{"compound": "LiLa3SnTe3", "space_group": "Cc", "method": "r²SCAN+rVV10", "volume [Å³ per atom]": 29.7}
{"compound": "Mg10ZnO10(OH)F", "space_group": "R-3m", "method": "HSE06", "theoretical minimum vertical gap between the valence and conduction bands [eV]": 5.11}